Relaxed structures from a DFT study of these cases:
- an O vacancy with added H and F near the interface of monoclinic HfO2(001) on amorphous SiO2
- an O vacancy near the interface of monoclinic HfO2(001) on amorphous SiO2

They can include metastable forms and reference structures, such as a clean host or a free molecule. Learned potentials proposed many of the starting structures, and made any amorphous part.

A periodic cell (FHHf50O177Si39, charge +1, net moment 1 μB), relaxed in r2SCAN:
268
Lattice="11.4649 0 0 0.1224 11.5557 0 0 0 26.6217" pbc="T T T"
O 10.5 1.845 0.102
O 0.521 4.093 0.057
O 2.903 8.654 0.105
O 7.951 8.837 0.088
O 3.458 11.339 0.078
O 1.195 6.744 0.233
O 6.187 4.171 0.286
O 2.805 2.316 0.506
O 9.651 5.335 0.502
O 0.611 9.331 0.524
O 7.475 0.26 0.626
Hf 5.703 11.415 0.649
O 5.478 7.018 0.77
Hf 3.565 6.795 0.971
Hf 10.014 9.038 0.966
Hf 0.798 2.26 1.206
Hf 7.787 4.518 1.228
Hf 9.147 0.805 1.394
Hf 4.754 3.208 1.355
Hf 2.434 10.127 1.543
Hf 0.148 5.604 1.576
Hf 6.847 8.014 1.661
O 1.213 0.339 1.767
O 8.332 2.711 1.797
O 3.642 4.909 1.753
O 5.872 9.752 1.877
O 10.657 7.382 2.002
O 5.506 1.481 2.354
O 10.162 10.719 2.406
O 0.945 3.802 2.537
O 7.781 6.198 2.455
O 3.322 8.39 2.58
O 10.843 1.783 2.734
O 8.638 8.706 2.719
O 6.325 4.061 2.809
O 1.713 6.306 2.815
O 3.885 11.004 2.772
O 3.584 2.885 3.228
O 10.358 5.153 3.233
O 8.179 0.596 3.293
O 1.281 9.774 3.278
O 5.929 7.624 3.498
Hf 0.249 0.039 3.64
Hf 7.181 2.336 3.663
Hf 2.666 4.651 3.678
Hf 9.532 7.011 3.7
Hf 4.873 9.389 3.735
Hf 4.016 1.089 4.011
Hf 10.902 3.388 4.137
Hf 6.359 5.728 4.149
Hf 1.812 7.968 4.12
Hf 8.709 10.337 4.086
O 1.975 0.837 4.398
O 6.692 10.079 4.448
O 8.891 3.102 4.477
O 4.36 5.449 4.462
O 11.265 7.6 4.567
O 5.911 1.355 5.033
O 10.59 10.592 5.049
O 1.352 3.683 5.089
O 8.259 5.973 5.105
O 3.692 8.293 5.165
O 11.186 1.514 5.329
O 4.409 10.767 5.346
O 6.634 3.828 5.369
O 2.109 6.135 5.406
O 8.992 8.433 5.379
O 3.643 2.082 5.909
O 1.412 9.02 5.926
O 8.326 11.319 5.94
O 10.545 4.425 5.962
O 6.007 6.643 6.049
Hf 1.637 1.786 6.259
Hf 8.522 4.108 6.314
Hf 3.979 6.427 6.35
Hf 10.898 8.687 6.331
Hf 6.325 11.014 6.273
Hf 9.944 0.469 6.692
Hf 5.369 2.796 6.689
Hf 0.818 5.136 6.749
Hf 3.147 9.711 6.736
Hf 7.749 7.395 6.771
O 2.165 11.49 7.029
O 8.964 2.259 7.063
O 4.404 4.581 7.103
O 6.768 9.182 7.1
O 11.386 6.942 7.242
O 6.267 1.1 7.658
O 1.706 3.426 7.688
O 8.639 5.717 7.743
O 10.935 10.337 7.651
O 4.056 8.018 7.778
O 0.147 1.357 7.933
O 4.836 10.584 7.932
O 7.069 3.694 7.973
O 2.501 5.997 8.027
O 9.404 8.26 8.073
O 2.06 9.367 8.539
O 8.908 0.164 8.558
O 4.359 2.497 8.553
O 11.256 4.831 8.607
O 6.72 7.103 8.675
Hf 7.959 1.952 8.876
Hf 3.404 4.287 8.922
Hf 5.74 8.877 8.919
Hf 1.11 11.172 8.868
Hf 10.316 6.607 9.077
Hf 4.799 0.654 9.26
Hf 0.214 2.991 9.29
Hf 7.209 5.275 9.386
Hf 2.555 7.604 9.431
Hf 9.443 9.902 9.378
O 2.765 0.355 9.623
O 9.682 2.663 9.681
O 5.177 4.981 9.8
O 7.441 9.604 9.756
O 0.592 7.2 10.005
O 11.293 10.242 10.223
O 6.666 0.912 10.273
O 2.123 3.21 10.261
O 9.047 5.513 10.345
O 4.488 7.83 10.412
O 0.511 1.14 10.547
O 5.164 10.286 10.529
O 7.39 3.398 10.552
O 2.912 5.657 10.603
O 9.791 8.054 10.848
O 4.404 1.621 11.088
O 2.191 8.883 11.146
O 11.343 3.98 11.179
O 8.987 11.014 11.183
Hf 2.411 1.41 11.359
Hf 9.295 3.705 11.537
O 6.811 6.202 11.493
Hf 4.836 5.931 11.576
Hf 7.061 10.505 11.633
Hf 10.531 0.296 11.794
Hf 6.254 2.24 11.841
Hf 0.228 8.337 11.789
Hf 3.951 9.37 11.892
Hf 1.586 4.676 11.97
F 2.884 11.122 12.174
Hf 8.469 7.102 12.411
O 7.488 8.819 12.431
O 5.167 3.958 12.456
O 1.592 6.851 12.579
O 11.363 10.175 12.703
O 2.608 2.96 12.773
O 7.111 0.616 12.981
O 7.973 2.87 12.988
O 9.437 5.07 13.027
O 4.126 7.629 12.977
O 5.246 10.612 13.095
O 0.788 0.673 13.293
O 3.401 5.29 13.254
O 10.604 7.197 13.267
O 9.692 0.907 13.547
Si 4.031 3.349 13.52
O 4.918 1.833 13.565
O 0.527 4.801 13.621
Si 2.848 6.792 13.604
Si 8.256 1.489 13.84
H 0.761 1.412 13.917
Si 10.667 5.649 13.947
O 1.634 9.392 14.11
Si 4.903 0.263 14.184
Si 0.534 10.704 14.226
O 8.042 6.898 14.349
O 3.403 0.131 14.726
O 10.61 10.267 14.988
O 3.787 3.524 15.071
O 2.542 7.193 15.128
O 7.895 1.71 15.4
O 5.839 0.227 15.489
O 10.512 5.423 15.541
Si 1.914 8.636 15.556
O 1.198 11.433 15.619
Si 8.133 7.266 15.911
Si 2.732 11.202 16.049
O 9.277 8.384 16.146
O 0.514 8.508 16.325
Si 10.552 9.332 16.292
O 2.958 9.605 16.315
Si 6.617 1.361 16.356
O 6.696 7.771 16.415
O 5.727 2.697 16.613
Si 4.372 3.59 16.568
O 4.58 5.161 16.84
O 8.544 6.069 16.957
Si 10.062 5.535 17.105
O 3.127 0.428 17.338
O 3.219 3.041 17.552
O 4.417 7.708 17.594
O 10.406 10.206 17.625
Si 5.939 8.27 17.742
O 7.014 0.733 17.779
O 11.126 6.549 17.805
O 6.186 9.855 17.822
Si 3.944 6.189 17.926
O 2.333 6.101 17.958
O 10.086 4.249 18.125
Si 2.866 1.673 18.332
Si 6.919 10.978 18.728
O 1.325 1.638 18.777
Si 0.951 6.344 18.772
O 6.48 7.654 19.151
Si 10.001 10.497 19.151
O 4.637 5.754 19.324
O 8.383 10.555 19.289
O 10.585 0.322 19.582
O 3.896 1.558 19.551
Si 10.662 4.226 19.677
O 0.596 5.055 19.686
O 1.168 7.655 19.664
O 5.885 11.242 19.939
Si 0.265 1.38 19.979
Si 5.933 6.419 20.036
O 10.622 9.333 20.093
O 10.944 2.753 20.235
O 7.155 5.391 20.237
O 1.735 10.052 20.494
Si 4.736 0.716 20.638
Si 0.629 8.853 20.574
O 9.636 4.891 20.737
O 1.111 0.913 21.293
O 5.71 1.742 21.403
Si 8.19 5 21.421
O 5.391 6.844 21.51
Si 2.151 11.16 21.622
O 3.74 11.508 21.555
O 7.671 3.568 22.039
O 5.146 4.208 22.001
O 0.528 8.389 22.123
Si 6.171 2.987 22.297
Si 4.991 5.713 22.594
O 8.208 6.175 22.569
O 1.725 10.53 23.071
O 3.51 5.85 23.158
Si 0.743 9.27 23.454
O 6.039 2.427 23.825
O 5.987 5.84 23.865
Si 7.393 6.603 23.922
O 10.783 9.777 23.998
O 7.134 8.171 24.213
O 10.151 0.688 24.319
O 11.188 3.004 24.419
O 1.744 4.589 24.394
O 8.288 10.423 24.496
O 3.531 1.439 24.574
Si 3.229 5.152 24.596
O 1.349 8.347 24.626
O 10.775 5.549 24.747
Si 9.817 10.764 24.806
Si 4.827 2.418 24.87
O 4.193 3.891 24.953
Si 0.335 4.357 25.063
Si 11.089 1.621 25.197
O 8.197 6.034 25.215
Si 7.284 9.404 25.266
O 1.133 1.107 25.669
Si 9.712 6.242 25.742
O 5.955 10.193 25.703
O 3.446 6.196 25.753
Si 2.769 1.111 25.966
O 10.163 7.749 26.005
Si 1.401 8.221 26.22
O 5.25 1.826 26.343
O 9.981 10.784 26.429

A periodic cell (FHHf50O177Si39), relaxed in r2SCAN:
268
Lattice="11.4649 0 0 0.1224 11.5557 0 0 0 26.6217" pbc="T T T"
O 10.515 1.823 0.115
O 0.541 4.064 0.058
O 2.908 8.621 0.103
O 7.969 8.82 0.114
O 3.476 11.311 0.086
O 1.18 6.72 0.204
O 6.224 4.148 0.311
O 2.818 2.289 0.514
O 9.67 5.308 0.504
O 0.622 9.307 0.521
O 7.484 0.256 0.612
Hf 5.715 11.4 0.696
O 5.482 7.018 0.77
Hf 3.574 6.773 0.996
Hf 10.034 9.005 0.99
Hf 0.814 2.221 1.222
Hf 7.824 4.479 1.262
Hf 9.159 0.765 1.407
Hf 4.785 3.182 1.381
Hf 0.166 5.571 1.578
Hf 2.451 10.093 1.555
Hf 6.867 7.975 1.684
O 1.236 0.304 1.775
O 8.369 2.675 1.831
O 3.678 4.882 1.766
O 5.925 9.732 1.909
O 10.679 7.348 2.014
O 5.523 1.442 2.358
O 10.177 10.677 2.41
O 0.963 3.769 2.539
O 7.793 6.163 2.469
O 3.345 8.361 2.58
O 10.859 1.731 2.739
O 8.663 8.658 2.746
O 6.356 4.011 2.838
O 1.744 6.273 2.792
O 3.914 10.968 2.772
O 3.604 2.85 3.238
O 10.341 5.092 3.195
O 8.17 0.533 3.277
O 1.297 9.731 3.281
O 5.935 7.578 3.501
Hf 0.268 0 3.665
Hf 7.204 2.285 3.696
Hf 2.682 4.617 3.692
Hf 9.55 6.962 3.725
Hf 4.904 9.357 3.75
Hf 4.023 1.055 4.036
Hf 10.91 3.344 4.139
Hf 1.826 7.926 4.131
Hf 8.738 10.299 4.114
Hf 6.383 5.69 4.182
O 1.994 0.79 4.409
O 8.913 2.984 4.542
O 4.388 5.39 4.475
O 6.726 10.008 4.492
O 11.287 7.527 4.585
O 5.923 1.318 5.046
O 10.608 10.559 5.049
O 1.359 3.626 5.083
O 8.281 5.931 5.121
O 3.711 8.25 5.157
O 11.209 1.476 5.341
O 4.444 10.728 5.348
O 6.673 3.788 5.404
O 2.131 6.073 5.383
O 9.027 8.386 5.415
O 3.659 2.041 5.921
O 10.539 4.434 5.875
O 1.429 8.949 5.931
O 8.344 11.352 5.925
O 6.027 6.619 6.056
Hf 1.648 1.741 6.302
Hf 6.356 10.973 6.304
Hf 8.553 4.057 6.359
Hf 3.994 6.379 6.361
Hf 10.924 8.581 6.384
Hf 9.976 0.431 6.724
Hf 5.388 2.753 6.721
Hf 0.818 5.041 6.74
Hf 3.184 9.652 6.732
Hf 7.778 7.349 6.819
O 2.191 11.429 7.017
O 4.445 4.553 7.125
O 9.102 2.284 7.235
O 6.836 9.163 7.153
O 11.396 6.832 7.275
O 10.931 10.28 7.619
O 6.307 1.06 7.679
O 1.746 3.383 7.683
O 8.605 5.646 7.77
O 4.103 7.961 7.77
O 0.172 1.305 7.947
O 4.857 10.539 7.932
O 7.071 3.608 8.009
O 2.495 5.957 8.003
O 9.44 8.143 8.117
O 11.099 4.605 8.444
O 8.893 0.077 8.544
O 2.106 9.283 8.491
O 4.36 2.455 8.551
O 6.706 7.06 8.691
Hf 1.141 11.05 8.848
Hf 7.965 1.864 8.934
Hf 3.379 4.25 8.919
Hf 5.751 8.845 8.95
Hf 10.375 6.408 9.166
Hf 4.752 0.616 9.292
Hf 0.169 2.9 9.426
Hf 7.146 5.221 9.404
Hf 2.549 7.549 9.441
Hf 9.457 9.803 9.383
O 2.787 0.257 9.645
O 7.456 9.54 9.82
O 5.153 4.906 9.851
O 0.585 7.253 9.934
O 9.75 2.231 10.12
O 11.324 9.978 10.126
O 2.094 3.166 10.218
O 6.631 0.88 10.285
O 0.57 0.843 10.404
O 8.904 5.472 10.405
O 4.461 7.806 10.428
O 7.485 3.319 10.542
O 5.189 10.258 10.535
O 2.856 5.603 10.573
O 11.195 4.67 10.865
O 9.749 7.979 10.886
O 4.343 1.633 11.094
O 2.192 8.945 11.101
O 9.045 11.049 11.168
Hf 2.3 1.415 11.389
Hf 9.385 3.771 11.623
Hf 4.741 5.919 11.603
O 6.715 6.236 11.562
Hf 7.117 10.541 11.638
Hf 10.515 0.565 11.69
Hf 0.179 8.432 11.72
Hf 6.182 2.293 11.789
Hf 1.455 4.552 11.931
Hf 3.928 9.399 11.878
F 2.885 11.155 12.279
O 5.042 3.954 12.429
Hf 8.411 7.117 12.431
O 1.467 6.92 12.477
O 7.546 8.881 12.501
O 11.305 10.376 12.579
O 2.576 2.898 12.848
O 7.227 0.765 12.91
O 4.001 7.684 13
O 9.629 1.837 13.055
O 7.561 3.207 13.103
O 9.401 5.099 13.109
O 5.338 10.655 13.059
O 3.261 5.337 13.191
O 0.677 0.809 13.257
O 10.543 7.268 13.313
Si 4.008 3.278 13.52
Si 2.685 6.82 13.524
O 4.89 1.797 13.592
O 0.457 4.806 13.606
H 0.728 1.58 13.839
Si 8.157 1.855 13.754
Si 10.654 5.732 13.965
O 1.473 9.438 14.023
Si 0.478 10.828 14.114
Si 4.946 0.234 14.193
O 8.007 6.921 14.391
O 3.623 11.508 14.803
O 10.49 10.583 14.873
O 2.281 7.19 15.048
O 3.873 3.625 15.053
O 5.962 0.248 15.44
O 8.025 1.753 15.365
Si 1.666 8.636 15.454
O 1.204 11.494 15.517
O 10.534 5.502 15.569
Si 8.089 7.423 15.902
O 9.003 8.76 16.02
Si 2.677 11.122 16.046
O 0.209 8.598 16.125
Si 10.364 9.585 16.141
Si 6.727 1.38 16.308
O 2.712 9.514 16.322
O 6.61 7.748 16.441
Si 4.452 3.589 16.547
O 5.816 2.704 16.569
O 4.659 5.139 16.92
O 8.676 6.378 17.026
Si 10.131 5.695 17.126
O 3.059 0.322 17.361
O 3.286 2.956 17.464
O 10.362 10.408 17.52
O 7.103 0.735 17.736
O 4.394 7.719 17.663
O 11.264 6.637 17.811
Si 5.916 8.291 17.777
O 6.194 9.876 17.825
O 2.39 6.024 18.005
Si 3.991 6.176 17.975
O 10.078 4.408 18.153
Si 2.88 1.631 18.288
Si 6.963 10.998 18.706
O 1.343 1.684 18.754
Si 1.035 6.364 18.816
Si 10.034 10.547 19.087
O 6.477 7.703 19.194
O 8.418 10.559 19.285
O 4.674 5.769 19.385
O 3.91 1.539 19.509
O 10.617 0.343 19.604
Si 10.666 4.293 19.693
O 0.603 5.111 19.744
O 1.309 7.678 19.693
O 10.708 9.327 19.923
O 5.937 11.288 19.921
Si 0.289 1.425 19.962
Si 5.961 6.459 20.084
O 10.946 2.792 20.181
O 7.191 5.439 20.267
Si 0.686 8.894 20.528
O 1.767 10.114 20.473
Si 4.762 0.738 20.615
O 9.658 4.909 20.796
O 1.147 0.973 21.277
O 5.716 1.785 21.374
Si 8.206 5.023 21.46
O 3.77 11.539 21.549
O 5.42 6.873 21.561
Si 2.174 11.21 21.614
O 5.156 4.232 22.013
O 7.676 3.588 22.06
O 0.518 8.46 22.081
Si 6.173 3.005 22.306
Si 5.002 5.728 22.626
O 8.218 6.191 22.609
O 1.731 10.567 23.055
O 3.517 5.86 23.18
Si 0.752 9.3 23.44
O 6.036 2.411 23.818
O 5.996 5.83 23.899
Si 7.396 6.603 23.963
O 10.789 9.783 23.993
O 7.128 8.166 24.247
O 10.148 0.678 24.338
O 11.208 2.977 24.424
O 1.749 4.575 24.386
O 8.292 10.406 24.517
O 3.541 1.417 24.584
Si 3.232 5.136 24.609
O 1.362 8.369 24.607
O 10.776 5.519 24.747
Si 9.82 10.75 24.826
Si 4.833 2.398 24.88
O 4.201 3.873 24.943
Si 0.346 4.334 25.069
Si 11.102 1.6 25.213
O 8.205 6.023 25.243
Si 7.29 9.396 25.305
O 1.147 1.074 25.674
O 5.958 10.176 25.738
O 3.447 6.164 25.776
Si 9.727 6.223 25.753
Si 2.783 1.084 25.98
O 10.174 7.732 26.005
Si 1.406 8.201 26.207
O 5.261 1.814 26.35
O 9.995 10.758 26.443

A periodic cell (FHHf50O177Si39, charge +2), relaxed in r2SCAN:
268
Lattice="11.4649 0 0 0.1224 11.5557 0 0 0 26.6217" pbc="T T T"
O 10.509 1.848 0.103
O 0.535 4.086 0.055
O 2.931 8.638 0.109
O 7.975 8.835 0.084
O 3.474 11.335 0.073
O 1.205 6.741 0.236
O 6.22 4.152 0.285
O 2.832 2.314 0.494
O 9.675 5.339 0.493
O 0.639 9.331 0.519
O 7.498 0.284 0.59
Hf 5.734 11.417 0.614
O 5.503 7.021 0.765
Hf 3.593 6.789 0.986
Hf 10.042 9.033 0.96
Hf 0.818 2.256 1.197
Hf 7.817 4.517 1.227
Hf 4.773 3.194 1.323
Hf 9.166 0.801 1.382
Hf 2.461 10.122 1.537
Hf 0.167 5.596 1.567
Hf 6.873 8.019 1.652
O 1.24 0.336 1.767
O 8.371 2.719 1.821
O 3.688 4.903 1.772
O 5.906 9.764 1.878
O 10.688 7.38 2.009
O 5.529 1.485 2.332
O 7.804 6.203 2.449
O 10.186 10.722 2.407
O 0.969 3.801 2.534
O 3.349 8.392 2.586
O 10.867 1.78 2.726
O 8.667 8.706 2.72
O 6.362 4.061 2.815
O 1.743 6.3 2.812
O 3.905 11 2.776
O 3.597 2.871 3.214
O 10.354 5.133 3.212
O 8.175 0.58 3.261
O 1.298 9.764 3.272
O 5.949 7.621 3.49
Hf 0.273 0.034 3.628
Hf 7.208 2.331 3.655
Hf 2.698 4.643 3.667
Hf 9.558 7.006 3.692
Hf 4.908 9.392 3.726
Hf 4.041 1.088 3.998
Hf 10.926 3.384 4.123
Hf 6.387 5.729 4.138
Hf 1.838 7.965 4.111
Hf 8.741 10.345 4.078
O 2.003 0.827 4.399
O 8.924 3.029 4.543
O 4.389 5.436 4.473
O 6.731 10.066 4.467
O 11.293 7.581 4.581
O 5.929 1.358 5.03
O 1.37 3.672 5.088
O 8.282 5.97 5.099
O 10.616 10.585 5.052
O 3.719 8.288 5.162
O 11.211 1.507 5.309
O 4.447 10.763 5.344
O 6.671 3.829 5.379
O 2.132 6.124 5.409
O 9.025 8.438 5.383
O 3.671 2.097 5.905
O 10.568 4.471 5.92
O 1.444 9.023 5.921
O 8.354 11.41 5.908
O 6.032 6.661 6.041
Hf 1.665 1.786 6.235
Hf 8.562 4.111 6.314
Hf 4.007 6.428 6.339
Hf 10.934 8.688 6.324
Hf 6.363 11.033 6.263
Hf 9.985 0.477 6.691
Hf 5.396 2.803 6.686
Hf 0.838 5.125 6.735
Hf 3.193 9.701 6.721
Hf 7.771 7.412 6.751
O 2.224 11.491 7.024
O 4.441 4.593 7.119
O 6.834 9.215 7.115
O 9.162 2.358 7.26
O 11.431 6.939 7.272
O 10.965 10.35 7.64
O 6.332 1.129 7.673
O 1.72 3.434 7.696
O 8.653 5.737 7.727
O 4.097 8.017 7.775
O 0.182 1.364 7.877
O 4.883 10.598 7.923
O 7.109 3.686 7.964
O 2.516 5.999 8.032
O 9.446 8.256 8.081
O 8.9 0.135 8.529
O 2.091 9.339 8.524
O 4.377 2.506 8.559
O 11.176 4.763 8.577
O 6.739 7.121 8.657
Hf 1.177 11.161 8.825
Hf 7.996 1.926 8.912
Hf 3.424 4.297 8.917
Hf 5.777 8.9 8.911
Hf 10.348 6.607 9.053
Hf 4.821 0.663 9.268
Hf 0.233 2.952 9.274
Hf 7.21 5.285 9.326
Hf 2.59 7.601 9.425
Hf 9.465 9.899 9.385
O 2.843 0.287 9.651
O 5.208 5.019 9.793
O 7.477 9.577 9.795
O 0.609 7.183 10.029
O 9.729 2.211 10.222
O 2.077 3.23 10.234
O 11.325 10.241 10.221
O 6.7 0.924 10.28
O 0.618 1.08 10.318
O 9.056 5.468 10.297
O 4.501 7.865 10.409
O 7.435 3.43 10.493
O 5.214 10.309 10.525
O 2.945 5.649 10.599
O 9.807 8.042 10.879
O 4.441 1.639 11.1
O 11.308 4.009 11.15
O 2.194 8.901 11.144
O 9.027 11.025 11.169
Hf 2.416 1.449 11.357
Hf 9.28 3.869 11.52
O 6.868 6.286 11.52
Hf 10.599 0.439 11.603
Hf 4.889 5.998 11.553
Hf 7.106 10.564 11.627
Hf 6.265 2.294 11.815
Hf 0.259 8.338 11.77
Hf 3.956 9.458 11.867
Hf 1.597 4.678 11.959
F 2.777 11.125 12.234
O 5.274 4.056 12.428
O 1.62 6.829 12.548
Hf 8.464 7.216 12.514
O 7.51 8.919 12.534
O 0.767 1.413 12.657
O 2.748 3.084 12.702
O 11.281 10.34 12.671
O 7.173 0.682 12.944
O 7.961 2.977 12.953
O 4.105 7.741 12.989
O 9.434 5.14 13.057
O 5.215 10.731 13.076
O 3.495 5.356 13.233
O 9.764 1.187 13.315
O 10.623 7.238 13.296
Si 4.119 3.496 13.498
H 0.757 1.61 13.598
O 5 1.954 13.559
O 0.526 4.818 13.604
Si 2.875 6.824 13.581
Si 8.292 1.593 13.775
Si 10.69 5.687 13.97
O 1.247 9.056 14.06
Si 4.881 0.388 14.157
Si 0.196 10.333 14.23
O 8.091 6.983 14.453
O 3.344 0.353 14.632
O 3.884 3.648 15.055
O 2.536 7.137 15.129
O 10.344 9.976 15.057
O 1.014 11.458 15.058
O 7.946 1.698 15.351
O 5.791 0.308 15.476
Si 1.798 8.519 15.532
O 10.544 5.447 15.561
Si 2.498 11.289 15.747
Si 8.079 7.171 16.05
O 2.793 9.701 15.991
Si 6.649 1.403 16.324
O 0.479 8.451 16.438
O 6.622 7.646 16.509
O 9.185 8.26 16.542
Si 10.465 9.188 16.48
O 5.8 2.764 16.596
Si 4.418 3.626 16.574
O 4.576 5.182 16.948
O 8.491 5.869 16.951
O 2.537 0.474 17.127
Si 10.048 5.448 17.125
O 3.249 2.985 17.478
O 4.317 7.771 17.592
O 7.036 0.74 17.735
O 10.494 10.249 17.664
Si 5.858 8.3 17.766
O 6.184 9.877 17.758
O 2.261 6.109 17.946
O 11.042 6.507 17.863
Si 3.872 6.239 17.963
O 10.137 4.152 18.122
Si 2.727 1.65 18.218
Si 6.939 10.982 18.686
Si 0.896 6.332 18.802
O 1.282 1.844 18.875
O 6.357 7.764 19.215
Si 10.023 10.541 19.186
O 8.406 10.559 19.234
O 3.858 1.231 19.262
O 4.514 5.88 19.403
O 10.594 0.372 19.604
Si 10.636 4.213 19.708
O 0.568 5.05 19.732
O 1.12 7.668 19.655
O 5.958 11.224 19.944
Si 0.246 1.442 20.058
Si 5.841 6.51 20.092
O 10.614 9.372 20.137
O 7.063 5.472 20.215
O 10.883 2.778 20.376
Si 4.707 0.674 20.514
O 1.731 10.059 20.488
Si 0.623 8.864 20.59
O 9.549 4.934 20.657
O 5.549 1.871 21.182
O 1.113 0.915 21.328
Si 8.114 5.02 21.365
O 3.746 11.519 21.508
O 5.36 6.919 21.585
Si 2.163 11.16 21.619
O 7.588 3.569 21.928
O 5.088 4.276 21.992
O 0.547 8.384 22.131
Si 6.077 3.009 22.183
O 8.172 6.154 22.55
Si 4.966 5.759 22.639
O 1.766 10.517 23.07
O 3.49 5.895 23.212
Si 0.779 9.264 23.462
O 5.964 2.354 23.677
O 5.981 5.839 23.899
Si 7.395 6.589 23.92
O 10.824 9.776 24.013
O 7.154 8.16 24.207
O 10.163 0.682 24.318
O 11.173 3.005 24.419
O 1.765 4.527 24.397
O 3.509 1.418 24.55
O 8.318 10.408 24.489
Si 3.235 5.12 24.613
O 1.385 8.335 24.627
O 10.813 5.56 24.742
Si 4.823 2.381 24.803
Si 9.842 10.756 24.807
O 4.228 3.868 24.918
Si 0.347 4.346 25.058
Si 11.092 1.622 25.196
O 8.226 6.024 25.198
Si 7.31 9.392 25.255
O 1.138 1.115 25.681
Si 9.737 6.243 25.73
O 5.979 10.18 25.691
O 3.447 6.125 25.803
Si 2.778 1.104 25.958
O 10.183 7.75 26.004
Si 1.427 8.213 26.22
O 5.272 1.809 26.281
O 10.001 10.781 26.433
